LAK with a full core hole on r2SCAN geometries predicts that an O atom (neighbours Zn at 1.94 Å (which has 4 O), Zn at 1.96 Å (3 O), Zn at 2.16 Å (5 O), In at 2.27 Å (6 O); 2.52 Å from the defect) at an O vacancy (charge +2; the missing O was bonded to 1 In and 3 Zn; nearest metals Zn at 2.1 Å, In at 2.2 Å, Zn at 2.3 Å, Zn at 2.4 Å and In at 3.4 Å) in a-In-Zn-O (cation ratio In:Zn = 1:3) (broadened by 1 eV, energy scale aligned to the experimental peak of ZnO) (remark: not checked against measurements; a learned potential made the glass; includes a lasting rearrangement of the glass) has an O K-edge XAS peak cross-section (1st of 4 peaks) of 1.12 Mb, a peak absorption cross section at the oxygen K edge (2nd peak out of 4) of 0.74 Mb, an O K-edge NEXAFS cross section at the 3rd of 4 maxima of 0.70 Mb and a photoabsorption cross-section σ at O K-edge peak 4 of 4 of 0.42 Mb.
DFT-LDA predicts that polar orthorhombic (Pca21) ZrO2 with La on 6.25% of the cation sites and Nb on 6.25% of the cation sites ((001) film at 0% biaxial strain, one quasi-random Zr28La2Nb2O64 cell) (remark: not checked against measurements) has a ⟨ε^S⟩, static relative permittivity of 27.2, an out-of-plane static relative permittivity of the film, strain-clamped of 29.0, a mean high-frequency relative permittivity of 5.58, an ε$_{a}$ at fixed strain (static, long axis) of 22.9, a static dielectric constant along b at fixed strain of 29.6 and a κ along the polar axis c (static, fixed strain) of 29.0.
a collision-limit estimate on ωB97M(2)//PBE0-D3(BJ) with Lindemann falloff predicts that the gas-phase reaction Ru(cymene)(tmm) → Ru(tmm) + cymene (cymene: p-cymene, tmm: trimethylenemethane) (remark: not checked against measurements; far from the other functionals) has a lg(k$_{upper}$ / s⁻¹) at 300 °C, 100 Pa of N$_{2}$ of -12.6.
r2SCAN meta-GGA predicts that an O atom (bonded to 4 In; 2.62 Å from the defect) at an O vacancy holding two H (charge 0; as two H on metals; the missing O was bonded to 3 In; nearest metals In at 1.9 Å, In at 2.1 Å, In at 2.1 Å, In at 3.7 Å and In at 3.7 Å) in a-In-Ga-O (cation ratio In:Ga = 3:1) (remark: such values missed their lab check; a learned potential made the glass) has an electric quadrupole coupling constant C_Q of the O-17 nucleus of -2.65 MHz and a quadrupolar asymmetry of 0.65.
B3LYP-D4/C-PCM with no outer waters gives aqueous [WO2(HPO4)(OH)2(H2O)]²⁻ (distorted octahedral, singlet, ligand bound by 1 phosphoryl O, protonated at phosphoryl O; ligand, in any protonation state: phosphate) a bond length from W to the ligand's phosphoryl O of 2.115 Å, a shortest bond length from W to oxo of 1.744 Å, a longest bond length from W to oxo of 1.749 Å, a shortest W–OH bond length of 1.964 Å, a maximum W–OH bond distance of 1.992 Å and a W–OH2 bond length of 2.392 Å.
r2SCAN meta-GGA predicts that an O atom (bonded to 4 In at 2.10 to 2.34 Å) in amorphous mixed oxide of indium, gallium and zinc in the atomic proportions 3:1:2 (defect-free, melt-quenched sample 7) (remark: such values missed their lab check; a learned potential made the glass) has an electric quadrupole coupling constant C_Q of the O-17 nucleus of 1.61 MHz and a quadrupolar asymmetry of 0.39.
r2SCAN molecular dynamics gives one impact of a neutral 5 eV F atom on rearranged form of amorphous SiO2 with F (incident along the normal, aimed at a point 0.1 Å from the highest Si atom, on a line that passes 0.89 Å from F 0.8 Å above the top and 0.10 Å from Si 0.4 Å below the top, slab at 0 K, at the moment of the greatest force on the projectile) (remark: one trajectory, not a mean; a learned potential made the glass) an instantaneous force on the projectile of 9.3 eV/Å, a r$_{NN}$(projectile–F) of 1.53 Å, a depth of the incident particle beneath the highest host atom (negative when above) of -1.95 Å and a projectile KE of 2.68 eV.
unimolecular rate theory on r2SCAN-D4//PBE0-D3(BJ) gives gaseous RhCl(PF3)2 (10 Pa diluted in 100 Pa N$_{2}$) (remark: the same calculation in ωB97M-V missed its lab check on main-group rates; faster routes may be missing; the program warned about an electronic state) a log k upper limit (base 10, k in s⁻¹) for total one-step unimolecular decomposition at 100 °C of -12.6, a log k upper limit (base 10, k in s⁻¹) for total one-step unimolecular decomposition at 200 °C of -5.8, a log k upper limit (base 10, k in s⁻¹) for total one-step unimolecular decomposition at 300 °C of -1.4, a log k upper limit (base 10, k in s⁻¹) for total one-step unimolecular decomposition at 400 °C of 1.7 and a T at which k$_{uni}$,max = 0.01 s⁻¹ (upper bound, all one-step unimolecular decomposition channels) of 285 °C.
ωB97M-V//ωB97X-D3(BJ) gives the gas-phase dissociative ionization e⁻ + SnCl2(NEtMe) → SnCl(NEtMe)⁺ + Cl + 2 e⁻ (remark: not checked against measurements) a 0 K thermochemical limit for the reaction of 10.01 eV.
ωB97X-D3(BJ) gives gaseous PdH2 (name: palladium dihydride) (remark: a species has a lower, rearranged form) a Pd–H interatomic distance (central atom to ligand) of 1.610 Å and a H–Pd–H angle of 134 degrees.
TASK on r2SCAN geometries gives bulk SiGe (F-43m) in which 1.56% of the germanium sites are occupied by aluminum (impurity density 3.7×10²⁰ cm⁻³) (periodically doped ordered alloy, neutral impurities, r2SCAN cell parameters from before doping, excluding SOC) (remark: the same calculation in HSE06 missed its lab check) a free-hole optical mass m$_{opt}$ of 0.280 m₀ and an unscreened plasma frequency of 1.34 eV.
DD-PBE0 on HSE06 geometries predicts that $\mathrm{Cu_{Ga}}$ in hexagonal gallium nitride (charge 0, spin 1, about Cs symmetry, nucleus: N with 3 Ga at 1.91 to 1.95 Å and 1 Cu at 1.96 Å, 1.96 Å from the atom with the most spin, mean of 2 alike) has an isotropic part of the nitrogen-14 hyperfine tensor of 5.37 MHz, a ¹⁴N dipolar HFCC A$_{dip}$ (A∥ = A$_{iso}$ + 2A_dip) of 2.96 MHz, an e²Qq/h (¹⁴N) of -0.97 MHz and a net spin within the atom's Voronoi cell of 0.156 electrons.
B2GP-PLYP-D3(BJ)//ωB97X-D3(BJ) predicts that the gas-phase dissociative electron attachment e⁻ + Nb(NtBu)H3 → NbH3 + NtBu⁻ (remark: not checked against measurements; a structure keeps a stray imaginary mode) has a 0 K thermochemical limit for the reaction of 6.16 eV.
HSE06 on r2SCAN geometries predicts that a Zn atom (bonded to 4 O; 2.76 Å from the defect) at interstitial H (charge +1; as a hydroxyl; nearest metals Zn at 2.4 Å, Zn at 2.4 Å, Zn at 2.4 Å, Zn at 2.5 Å and Zn at 2.5 Å) in amorphous In-Zn oxide (In:Zn = 1:5) (remark: such values missed their lab check; a learned potential made the glass) has a ⁶⁷Zn quadrupole coupling constant (C_Q) of 27.4 MHz.
r2SCAN+rVV10 gives the reaction Si-H + NH3 → Si-NH2 + H2 of one molecule with one Si-H bond in hydrogenated a-SiC containing 42 atom % H (Si$_{40}$C$_{44}$H$_{60}$ supercell) (at one 1.49 Å bond picked as typical, with the attacked Si bonded to 1 H, 2 C and 1 Si, and the leaving H to 1 Si) (remark: barely checked against measurements; the glass is a bond-switching model; probably about 0.2 eV too low, to judge by coupled cluster on molecules) a TS energy (relative to the isolated molecule and bare glass) of 1.85 eV and an activation barrier ΔE‡ referenced to the molecule's most stable precursor state at the bond of 1.99 eV.
PBE0-D3(BJ)/SMD//B3LYP-D4 gives the aqueous wet-etch step in which water, with help from H$_{2}$SO$_{4}$, breaks the Si-O bond of the low-k OSG model Si(OSiH$_{3}$)$_{2}$(CH$_{3}$)-OSiH$_{3}$ (3 more waters included explicitly, 1 mol dm⁻³ etchant with its components already associated, proceeds associatively, not by the lowest path found) (remark: this method missed its lab check) a Gibbs free energy of activation ΔG‡ at 25 °C for the greatest climb from the reactants or any previously reached minimum of 100.7 kJ mol⁻¹.